Computed values

The (11-20) surface of hexagonal CaBSi in P-6m2 (8.8 Å film) was studied in r²SCAN+rVV10 (remark: doubtful: it includes the strain energy of another functional's geometry), where its surface energy σ equals 1.64 J m-2.
Within MEAM (force field), the (11-20) surface of rhombohedral PdNi6 in R-3m (3.8 Å film) is found to have a surface energy σ of 1.85 J m-2.
Within r²SCAN+rVV10, the (101) surface of tetragonal Sc5Ru4In in P4/mmm (9.4 Å film) is found to have a surface energy σ of 2.34 J m-2.
The (110) surface of monoclinic Mg2V2O7 in C2/m (5.0 Å film) was studied in r²SCAN, where its surface energy σ equals 0.67 J m-2.
The (11-20) surface of trigonal MnRh3Ga2 in P-3m1 (4.2 Å film) was studied in GGA-PBEsol, where its surface energy σ equals 2.01 J m-2.
Within HSE, the (101) surface of Ti2TaNi2Al5 in P4/mbm (3.6 Å film) (remark: doubtful: it includes the strain energy of another functional's geometry) is found to have a surface energy σ of 1.94 J m-2.
The (100) surface of Fe2Pt3 in Fdd2 (9.2 Å film) was studied in LDA (remark: doubtful: it includes the strain energy of another functional's geometry), where its surface energy σ equals 2.03 J m-2.
Within GGA-PBEsol, the (10-10) surface of trigonal Ta10Ge7 in P-31m (13.4 Å film) is found to have a surface energy σ of 2.08 J m-2.
Within HSE, the (010) surface of monoclinic Ba2GeBi2 in C2/m (4.6 Å film) (remark: doubtful: it includes the strain energy of another functional's geometry) is found to have a surface energy σ of 0.40 J m-2.
The (010) surface of monoclinic Hf3Se4 in C2/m (8.9 Å film) was studied in HSE (remark: doubtful: it includes the strain energy of another functional's geometry), where its surface energy σ equals 0.80 J m-2.
Within SevenNet-0 (machine-learned potential), the (10-10) surface of RbVBr3 in P63/mmc (12.7 Å film) is found to have a surface energy σ of 0.04 J m-2.
The (110) surface of cubic TaRuCoGa in F-43m (6.4 Å film) was studied in r²SCAN (remark: doubtful), where its surface energy σ equals 2.37 J m-2.
Within HSE, the (001) surface of IrRh in Pmmn (10.8 Å film) (remark: doubtful: it includes the strain energy of another functional's geometry) is found to have a surface energy σ of 2.63 J m-2.
Within HSE, the (010) surface of Al2BAs3 in Imm2 (17.1 Å film) is found to have a surface energy σ of 1.04 J m-2.
Within GGA-PBEsol, the (001) surface of triclinic ZnVO3 in P-1 (10.0 Å film) is found to have a surface energy σ of 0.47 J m-2.
The (110) surface of tetragonal ZrW2MoN2 in P4mm (8.5 Å film) was studied in GGA-PBEsol, where its surface energy σ equals 1.98 J m-2.
The (0001) surface of hexagonal PtCu3 in P6_3/mmc (8.4 Å film) was studied in GGA-PBEsol, where its surface energy σ equals 1.69 J m-2.
The (100) surface of orthorhombic CaMgSb2 in Pmmn (10.9 Å film) was studied in r²SCAN+D3(BJ) (remark: doubtful: it includes the strain energy of another functional's geometry), where its surface energy σ equals 0.94 J m-2.
Within SevenNet-l3i5 (machine-learned potential), the (110) surface of cubic MgYNiCu in F-43m (6.9 Å film) is found to have a surface energy σ of 0.80 J m-2.
Within HSE, the (110) surface of tetragonal Mg2Zr2Ti in I4/mmm (6.4 Å film) (remark: doubtful: it includes the strain energy of another functional's geometry) is found to have a surface energy σ of 1.47 J m-2.
The (010) surface of monoclinic Bi3InS6 in P2_1/m (8.0 Å film) was studied in SCAN+rVV10 (remark: doubtful: it includes the strain energy of another functional's geometry), where its surface energy σ equals 0.42 J m-2.
Within HSE12s, the (110) surface of cubic ZrRuNiIn in F-43m (6.7 Å film) (remark: doubtful: it includes the strain energy of another functional's geometry) is found to have a surface energy σ of 1.69 J m-2.
Within r²SCAN+D3(BJ), the (11-20) surface of δ-Pd2Al3 (8.4 Å film) is found to have a surface energy σ of 1.80 J m-2.
The (11-20) surface of rhombohedral Cd5S2Se3 in R3m (8.5 Å film) was studied in GGA-PBEsol, where its surface energy σ equals 0.35 J m-2.
The (010) surface of monoclinic Ca2Ga3Al in Cm (4.5 Å film) was studied in HSE (remark: doubtful: it includes the strain energy of another functional's geometry), where its surface energy σ equals 0.94 J m-2.
Within r²SCAN, the (100) surface of tetragonal MgNi2P2 in I4/mmm (9.6 Å film) is found to have a surface energy σ of 1.17 J m-2.
The (101) surface of tetragonal TiTa2Ru5Al2 in P4/mmm (12.1 Å film) was studied in MACE-MPA-0 (machine-learned potential), where its surface energy σ equals 2.77 J m-2.
Within PET-MAD-S 1.6 (machine-learned potential), the (001) surface of monoclinic Pt2GaSi in P2_1/m (12.5 Å film) is found to have a surface energy σ of 1.29 J m-2.
Within GGA-PBEsol, the (001) surface of tetragonal YGe in I4_1/amd (16.0 Å film) is found to have a surface energy σ of 1.03 J m-2.
The (10-10) surface of hexagonal Y3Rh2PdIn3 in P-62m (6.5 Å film) was studied in GGA-PBEsol, where its surface energy σ equals 1.44 J m-2.
Within r²SCAN+SOC, the (0001) surface of rhombohedral V2WMo2 in R-3m (13.3 Å film) is found to have a surface energy σ of 3.27 J m-2.
Within GGA-PBEsol, the (110) surface of tetragonal Y5Pd4In in P4/mmm (4.9 Å film) is found to have a surface energy σ of 1.06 J m-2.